First-principles data

Formula & Symmetry & Theory & Bulk modulus [GPa] \\
\hline
monoclinic Ga$_{2}$AlAs$_{3}$ & Pm, #6 & PET-OMat-S (machine-learned potential) & 62 \\